First-principles data

r2SCAN + spin-orbit coupling predicts that tetragonal VFeZn (I4mm, #107) has an orbital magnetic moment of iron with spins along c of 0.054 μB and an orbital moment per Fe atom (M ∥ a) of 0.054 μB.